Relaxed structures from a DFT study of interstitial La at the 90° Shockley partial in Si (Fd-3m)

They can include metastable forms and reference structures, such as a clean host or a free molecule. Learned potentials proposed many of the starting structures, and made any amorphous part.

The defect in the dipole's cell (LaSi576, charge +1), relaxed in r2SCAN:
577
Lattice="18.8433 -18.9121 -0.0004 21.0148 18.9121 -0.0003 0 0 15.3992" pbc="T T T"
Si 16.618 -15.341 0.049
Si 16.477 -12.986 0.036
Si 23.103 -12.98 0.045
Si 18.689 -12.197 0.036
Si 25.274 -12.137 0.043
Si 11.932 -9.86 0.03
Si 18.646 -9.839 -0.001
Si 25.248 -9.798 0
Si 14.171 -9.055 -0.001
Si 7.473 -6.654 0.047
Si 9.705 -5.795 0.045
Si 30.687 5.862 0.009
Si 32.951 6.651 0.038
Si 26.246 9.059 0.001
Si 15.2 9.835 -0.001
Si 28.484 9.862 0.027
Si 21.764 12.201 0.027
Si 17.37 12.956 0.016
Si 23.977 12.994 0.04
Si 17.301 15.293 0.032
Si 21.046 -16.148 0.082
Si 9.697 -3.378 0.066
Si 5.082 -2.75 0.099
Si 38.083 -0.407 0.101
Si 35.882 0.412 0.071
Si 35.444 2.758 0.078
Si 8.652 2.898 0.132
Si 4.372 3.577 0.094
Si 15.18 12.167 0.051
Si 23.889 15.353 0.075
Si 19.464 16.141 0.067
Si 31.924 -2.82 0.158
Si 4.763 -0.394 0.247
Si 2.515 0.405 0.163
Si 9.094 0.619 0.53
Si 32.417 -0.56 0.705
Si 11.358 0.628 1.43
Si 28.667 -0.591 1.746
Si 15.728 -0.401 1.701
Si 24.62 0.402 1.731
Si 13.143 -3.481 1.827
Si 19.882 -3.546 1.842
Si 15.439 -2.747 1.828
Si 22.113 -2.74 1.84
Si 34.699 -0.597 1.8
Si 22.368 -0.39 1.775
Si 17.985 0.392 1.77
Si 18.264 2.741 1.83
Si 24.918 2.749 1.841
Si 11.774 2.91 1.791
Si 20.496 3.547 1.843
Si 27.206 3.493 1.844
Si 13.985 3.598 1.814
Si 15.303 -9.843 1.927
Si 21.949 -9.848 1.924
Si 28.522 -9.791 1.88
Si 17.531 -9.056 1.919
Si 24.142 -9.042 1.92
Si 30.734 -6.775 1.883
Si 17.555 -6.695 1.882
Si 24.147 -6.704 1.886
Si 13.081 -5.862 1.88
Si 19.785 -5.904 1.878
Si 26.349 -5.937 1.873
Si 26.389 -3.608 1.851
Si 28.592 -2.908 1.879
Si 31.247 2.576 1.879
Si 14.049 5.938 1.855
Si 20.617 5.905 1.878
Si 27.307 5.869 1.891
Si 29.566 6.641 1.948
Si 16.254 6.704 1.878
Si 22.849 6.698 1.887
Si 9.689 6.804 1.87
Si 16.281 9.047 1.919
Si 22.894 9.06 1.92
Si 11.901 9.819 1.878
Si 18.48 9.844 1.921
Si 25.124 9.847 1.931
Si 17.758 -16.147 1.978
Si 19.943 -15.347 2.002
Si 13.106 -13.04 1.964
Si 19.803 -12.993 1.966
Si 15.326 -12.215 1.954
Si 21.998 -12.199 1.965
Si 10.81 -9.037 1.953
Si 10.825 -6.631 1.957
Si 32.922 -6.007 1.997
Si 6.32 -5.888 1.978
Si 6.254 -3.516 2.014
Si 35.072 -2.896 1.981
Si 8.473 -2.653 2.027
Si 39.083 0.407 2.045
Si 5.455 2.768 2.033
Si 34.305 3.52 1.998
Si 7.578 3.665 2.043
Si 7.514 5.996 1.974
Si 29.597 9.04 1.954
Si 18.455 12.195 1.954
Si 25.11 12.216 1.962
Si 20.655 12.984 1.959
Si 20.569 15.335 1.987
Si 22.758 16.144 2.008
Si 32.894 -3.683 2.074
Si 1.462 -0.406 2.087
Si 30.73 0.293 2.115
Si 5.82 0.42 2.201
Si 8.096 -0.314 2.389
Si 12.369 -0.309 3.424
La 33.096 1.378 3.541
Si 14.658 0.403 3.602
Si 12.024 -2.652 3.744
Si 19.055 -0.406 3.703
Si 25.515 -0.409 3.719
Si 27.715 0.344 3.655
Si 21.303 0.404 3.715
Si 14.987 2.748 3.73
Si 10.776 3.762 3.741
Si 18.644 -9.84 3.849
Si 25.224 -9.827 3.85
Si 14.165 -9.061 3.844
Si 20.856 -9.053 3.845
Si 27.42 -9.053 3.809
Si 14.192 -6.679 3.809
Si 20.869 -6.698 3.81
Si 27.409 -6.735 3.799
Si 29.631 -6.065 3.803
Si 16.445 -5.911 3.802
Si 23.079 -5.901 3.807
Si 29.622 -3.763 3.799
Si 16.539 -3.547 3.76
Si 23.155 -3.549 3.776
Si 18.797 -2.758 3.765
Si 25.365 -2.765 3.77
Si 28.22 2.675 3.827
Si 21.573 2.755 3.768
Si 17.205 3.537 3.759
Si 23.827 3.548 3.775
Si 17.315 5.894 3.798
Si 23.95 5.91 3.81
Si 10.78 6.068 3.783
Si 12.996 6.748 3.783
Si 19.53 6.694 3.807
Si 26.202 6.682 3.822
Si 12.999 9.07 3.806
Si 19.57 9.051 3.842
Si 21.035 -16.156 3.945
Si 16.737 -15.325 3.942
Si 16.48 -12.977 3.884
Si 23.092 -12.994 3.897
Si 18.694 -12.196 3.887
Si 25.262 -12.159 3.894
Si 11.926 -9.868 3.873
Si 7.475 -6.657 3.898
Si 9.706 -5.796 3.894
Si 9.7 -3.379 3.916
Si 37.998 -0.447 3.942
Si 35.594 2.815 3.919
Si 4.363 3.567 3.949
Si 30.68 5.823 3.893
Si 32.936 6.638 3.873
Si 26.246 9.06 3.853
Si 15.2 9.829 3.854
Si 21.785 9.844 3.85
Si 28.486 9.858 3.881
Si 15.177 12.16 3.91
Si 21.763 12.203 3.884
Si 17.355 12.977 3.891
Si 23.976 12.993 3.893
Si 17.287 15.325 3.942
Si 23.887 15.351 3.93
Si 19.465 16.118 3.925
Si 31.741 -2.856 3.972
Si 5.081 -2.752 3.951
Si 35.757 0.348 3.954
Si 2.508 0.4 4.025
Si 8.653 2.899 3.981
Si 30.504 3.429 3.951
Si 4.76 -0.396 4.104
Si 30.99 -0.647 4.41
Si 9.099 0.62 4.378
Si 11.361 0.629 5.279
Si 28.839 -0.669 5.413
Si 15.729 -0.4 5.553
Si 17.986 0.391 5.624
Si 11.774 2.912 5.639
Si 28.52 -9.794 5.731
Si 30.731 -6.786 5.736
Si 17.548 -6.703 5.733
Si 24.138 -6.714 5.738
Si 26.34 -5.957 5.723
Si 13.082 -5.863 5.729
Si 19.778 -5.912 5.732
Si 19.871 -3.554 5.7
Si 26.364 -3.63 5.7
Si 13.144 -3.481 5.677
Si 28.567 -2.961 5.699
Si 15.44 -2.747 5.679
Si 22.1 -2.749 5.703
Si 22.312 -0.395 5.671
Si 24.533 0.413 5.66
Si 18.264 2.74 5.682
Si 24.877 2.755 5.724
Si 20.496 3.546 5.698
Si 27.156 3.513 5.744
Si 13.984 3.6 5.662
Si 14.048 5.939 5.704
Si 20.617 5.904 5.729
Si 16.253 6.702 5.729
Si 22.848 6.698 5.74
Si 9.69 6.802 5.721
Si 11.904 9.811 5.734
Si 13.091 -13.032 5.798
Si 19.799 -12.998 5.821
Si 15.324 -12.223 5.804
Si 21.993 -12.204 5.817
Si 15.29 -9.85 5.774
Si 21.943 -9.853 5.777
Si 17.523 -9.066 5.769
Si 24.136 -9.051 5.772
Si 10.811 -9.039 5.801
Si 10.827 -6.632 5.806
Si 32.904 -5.96 5.821
Si 6.322 -5.889 5.828
Si 34.986 -2.77 5.845
Si 34.218 3.501 5.83
Si 27.3 5.883 5.756
Si 7.514 5.995 5.825
Si 29.568 6.639 5.814
Si 16.28 9.044 5.772
Si 29.599 9.039 5.811
Si 22.894 9.06 5.772
Si 18.478 9.844 5.772
Si 25.125 9.847 5.783
Si 18.451 12.196 5.811
Si 25.111 12.216 5.813
Si 20.648 12.991 5.814
Si 17.773 -16.15 5.886
Si 19.954 -15.35 5.88
Si 32.836 -3.617 5.887
Si 6.256 -3.518 5.862
Si 8.475 -2.654 5.876
Si 1.415 -0.41 5.926
Si 34.584 -0.426 5.946
Si 39.009 0.397 5.9
Si 31.886 2.712 5.909
Si 5.457 2.767 5.885
Si 7.58 3.664 5.894
Si 20.561 15.346 5.859
Si 22.753 16.146 5.861
Si 5.83 0.421 6.048
Si 8.103 -0.315 6.237
Si 32.2 0.279 6.234
Si 12.369 -0.308 7.274
Si 27.959 0.315 7.393
Si 25.677 -0.407 7.515
Si 14.657 0.404 7.452
Si 29.631 -3.75 7.635
Si 16.536 -3.548 7.613
Si 23.171 -3.541 7.63
Si 18.792 -2.759 7.622
Si 25.389 -2.754 7.619
Si 12.024 -2.651 7.593
Si 19.035 -0.406 7.571
Si 21.273 0.407 7.597
Si 14.982 2.75 7.58
Si 28.336 2.66 7.617
Si 21.559 2.757 7.632
Si 17.2 3.537 7.607
Si 23.809 3.557 7.649
Si 10.779 3.762 7.591
Si 17.313 5.893 7.648
Si 10.781 6.067 7.635
Si 12.998 6.746 7.636
Si 16.461 -12.995 7.737
Si 23.096 -12.992 7.748
Si 18.678 -12.208 7.736
Si 25.265 -12.156 7.745
Si 11.929 -9.863 7.722
Si 18.637 -9.848 7.7
Si 25.228 -9.824 7.701
Si 14.167 -9.06 7.696
Si 20.851 -9.056 7.696
Si 27.424 -9.05 7.661
Si 7.476 -6.656 7.749
Si 14.192 -6.678 7.66
Si 20.873 -6.698 7.662
Si 27.418 -6.731 7.651
Si 29.639 -6.054 7.654
Si 16.444 -5.911 7.654
Si 23.085 -5.896 7.66
Si 9.708 -5.796 7.743
Si 30.705 5.81 7.745
Si 23.947 5.916 7.667
Si 32.95 6.645 7.733
Si 19.527 6.695 7.656
Si 26.2 6.691 7.683
Si 13 9.066 7.66
Si 19.569 9.051 7.69
Si 26.245 9.066 7.709
Si 15.193 9.848 7.693
Si 21.783 9.846 7.698
Si 28.487 9.86 7.735
Si 15.161 12.186 7.74
Si 21.763 12.204 7.731
Si 17.341 13.001 7.73
Si 23.976 12.996 7.74
Si 21.052 -16.153 7.805
Si 16.573 -15.354 7.768
Si 9.701 -3.38 7.765
Si 31.762 -2.878 7.843
Si 5.083 -2.749 7.797
Si 37.937 -0.404 7.828
Si 35.37 2.747 7.78
Si 8.656 2.899 7.831
Si 30.675 3.394 7.813
Si 4.375 3.57 7.806
Si 17.246 15.355 7.771
Si 23.89 15.355 7.778
Si 19.426 16.154 7.774
Si 4.758 -0.395 7.938
Si 2.504 0.401 7.851
Si 35.662 0.392 7.859
Si 9.102 0.621 8.228
Si 31.292 -0.612 8.304
Si 11.362 0.63 9.129
Si 29.027 -0.615 9.217
Si 15.718 -0.401 9.408
Si 26.419 -3.589 9.546
Si 13.141 -3.481 9.528
Si 28.636 -2.902 9.541
Si 15.436 -2.748 9.53
Si 22.382 -0.392 9.499
Si 17.97 0.392 9.484
Si 24.643 0.402 9.465
Si 18.249 2.741 9.534
Si 24.939 2.749 9.548
Si 11.775 2.913 9.491
Si 13.985 3.603 9.515
Si 20.476 3.55 9.549
Si 15.295 -9.844 9.626
Si 21.951 -9.845 9.626
Si 28.524 -9.792 9.583
Si 17.527 -9.06 9.62
Si 24.146 -9.037 9.621
Si 30.738 -6.779 9.589
Si 17.554 -6.697 9.584
Si 24.16 -6.695 9.588
Si 13.081 -5.863 9.58
Si 19.785 -5.906 9.583
Si 26.366 -5.926 9.573
Si 19.884 -3.547 9.551
Si 22.118 -2.741 9.553
Si 27.244 3.489 9.559
Si 14.047 5.943 9.558
Si 20.612 5.906 9.578
Si 27.322 5.868 9.594
Si 16.251 6.709 9.574
Si 22.842 6.706 9.59
Si 9.693 6.805 9.572
Si 16.277 9.054 9.611
Si 22.891 9.065 9.62
Si 11.905 9.817 9.586
Si 18.476 9.851 9.614
Si 25.121 9.855 9.632
Si 18.448 12.204 9.644
Si 17.714 -16.142 9.7
Si 19.913 -15.348 9.706
Si 13.095 -13.018 9.668
Si 19.798 -12.993 9.666
Si 15.325 -12.214 9.658
Si 21.995 -12.198 9.665
Si 10.814 -9.038 9.652
Si 10.827 -6.631 9.656
Si 32.916 -5.97 9.678
Si 6.32 -5.882 9.674
Si 6.257 -3.512 9.71
Si 34.997 -2.764 9.71
Si 8.476 -2.653 9.724
Si 39.058 0.412 9.724
Si 31.964 2.656 9.739
Si 5.468 2.769 9.736
Si 34.189 3.525 9.698
Si 7.588 3.666 9.746
Si 7.517 5.997 9.676
Si 29.585 6.629 9.666
Si 29.605 9.034 9.658
Si 25.11 12.222 9.661
Si 20.647 12.998 9.655
Si 20.554 15.352 9.688
Si 22.749 16.149 9.701
Si 32.858 -3.635 9.756
Si 1.444 -0.402 9.763
Si 34.631 -0.417 9.83
Si 5.827 0.42 9.889
Si 8.101 -0.315 10.083
Si 32.357 0.324 10.14
Si 12.363 -0.308 11.126
Si 28.053 0.323 11.227
Si 14.648 0.404 11.305
Si 12.021 -2.652 11.444
Si 19.058 -0.405 11.409
Si 25.75 -0.397 11.355
Si 21.31 0.404 11.423
Si 14.98 2.748 11.432
Si 10.781 3.764 11.444
Si 18.646 -9.84 11.55
Si 14.17 -9.054 11.548
Si 20.86 -9.047 11.546
Si 27.43 -9.038 11.511
Si 14.194 -6.674 11.51
Si 20.885 -6.689 11.511
Si 27.432 -6.717 11.501
Si 29.651 -6.032 11.506
Si 16.446 -5.908 11.503
Si 23.1 -5.885 11.509
Si 29.661 -3.726 11.491
Si 16.538 -3.545 11.461
Si 23.198 -3.529 11.478
Si 18.796 -2.756 11.468
Si 25.424 -2.738 11.467
Si 28.379 2.668 11.472
Si 21.566 2.756 11.46
Si 17.196 3.543 11.46
Si 23.816 3.55 11.46
Si 17.31 5.899 11.496
Si 23.95 5.912 11.505
Si 10.782 6.07 11.486
Si 19.526 6.696 11.503
Si 26.203 6.685 11.515
Si 12.996 6.755 11.49
Si 13 9.079 11.516
Si 19.569 9.051 11.532
Si 26.246 9.063 11.549
Si 15.201 9.839 11.544
Si 21.782 9.849 11.547
Si 21.038 -16.149 11.631
Si 16.581 -15.341 11.621
Si 16.473 -12.984 11.587
Si 23.097 -12.987 11.595
Si 18.687 -12.198 11.585
Si 25.267 -12.15 11.594
Si 11.931 -9.855 11.578
Si 25.234 -9.816 11.55
Si 7.473 -6.649 11.592
Si 9.707 -5.796 11.593
Si 9.699 -3.379 11.615
Si 5.081 -2.749 11.644
Si 35.807 0.425 11.645
Si 35.381 2.768 11.631
Si 30.73 3.379 11.628
Si 4.367 3.573 11.642
Si 30.717 5.799 11.6
Si 32.953 6.66 11.592
Si 28.484 9.87 11.572
Si 15.18 12.172 11.588
Si 21.762 12.207 11.575
Si 17.358 12.991 11.576
Si 23.975 12.998 11.588
Si 17.277 15.34 11.61
Si 23.887 15.356 11.621
Si 19.45 16.155 11.616
Si 31.796 -2.872 11.713
Si 38.032 -0.394 11.656
Si 2.519 0.406 11.696
Si 8.659 2.901 11.683
Si 4.766 -0.392 11.786
Si 9.094 0.621 12.078
Si 31.394 -0.599 12.204
Si 11.356 0.628 12.981
Si 29.108 -0.588 13.086
Si 15.725 -0.399 13.251
Si 22.396 -0.391 13.338
Si 17.98 0.394 13.32
Si 24.66 0.399 13.296
Si 11.774 2.91 13.343
Si 28.528 -9.782 13.434
Si 17.557 -6.693 13.432
Si 24.173 -6.684 13.438
Si 13.082 -5.861 13.431
Si 19.788 -5.902 13.429
Si 26.381 -5.909 13.423
Si 26.446 -3.572 13.4
Si 13.142 -3.48 13.378
Si 19.888 -3.544 13.395
Si 28.664 -2.863 13.393
Si 15.437 -2.746 13.378
Si 22.122 -2.739 13.393
Si 18.262 2.744 13.378
Si 24.904 2.75 13.372
Si 27.177 3.494 13.357
Si 13.983 3.599 13.365
Si 20.494 3.55 13.392
Si 14.048 5.938 13.406
Si 20.616 5.908 13.425
Si 27.31 5.872 13.433
Si 16.251 6.706 13.427
Si 22.848 6.7 13.434
Si 9.693 6.812 13.423
Si 11.905 9.841 13.442
Si 17.75 -16.139 13.536
Si 19.936 -15.341 13.547
Si 13.112 -13.009 13.518
Si 19.806 -12.987 13.515
Si 15.337 -12.203 13.508
Si 22.001 -12.19 13.514
Si 15.301 -9.836 13.477
Si 21.958 -9.837 13.475
Si 17.532 -9.054 13.469
Si 10.813 -9.033 13.504
Si 24.154 -9.027 13.471
Si 30.744 -6.746 13.451
Si 10.826 -6.628 13.508
Si 32.94 -5.983 13.526
Si 6.32 -5.886 13.525
Si 35.043 -2.767 13.537
Si 7.518 6.001 13.525
Si 29.566 6.665 13.483
Si 16.28 9.05 13.465
Si 22.893 9.061 13.466
Si 29.596 9.056 13.493
Si 18.482 9.836 13.461
Si 25.123 9.848 13.479
Si 18.461 12.182 13.486
Si 25.109 12.218 13.509
Si 20.653 12.993 13.505
Si 20.566 15.347 13.534
Si 32.912 -3.656 13.599
Si 6.253 -3.515 13.56
Si 8.473 -2.653 13.575
Si 1.473 -0.401 13.614
Si 34.819 -0.395 13.573
Si 39.104 0.417 13.573
Si 31.99 2.679 13.589
Si 5.458 2.771 13.579
Si 34.213 3.538 13.568
Si 7.582 3.668 13.592
Si 22.759 16.148 13.552
Si 5.822 0.422 13.744
Si 8.096 -0.314 13.936
Si 32.614 0.384 13.929
Si 12.366 -0.308 14.975
Si 28.059 0.327 15.082
Si 19.053 -0.403 15.249
Si 25.748 -0.402 15.2
Si 14.655 0.404 15.152
Si 16.539 -3.545 15.309
Si 23.189 -3.531 15.321
Si 18.796 -2.755 15.312
Si 12.021 -2.651 15.294
Si 25.412 -2.743 15.31
Si 21.302 0.406 15.255
Si 14.986 2.748 15.28
Si 28.273 2.692 15.266
Si 21.574 2.757 15.313
Si 17.204 3.539 15.307
Si 23.829 3.549 15.315
Si 30.526 3.483 15.298
Si 10.775 3.761 15.292
Si 17.315 5.896 15.346
Si 10.781 6.066 15.334
Si 12.997 6.746 15.334
Si 20.859 -9.047 15.394
Si 27.447 -9.006 15.36
Si 14.195 -6.675 15.36
Si 20.881 -6.69 15.358
Si 27.464 -6.673 15.353
Si 16.447 -5.907 15.351
Si 23.094 -5.887 15.355
Si 29.685 -5.932 15.365
Si 29.719 -3.586 15.365
Si 23.95 5.91 15.355
Si 19.529 6.695 15.355
Si 26.203 6.68 15.365
Si 13.002 9.067 15.358
Si 19.571 9.052 15.388
Si 21.785 9.844 15.396
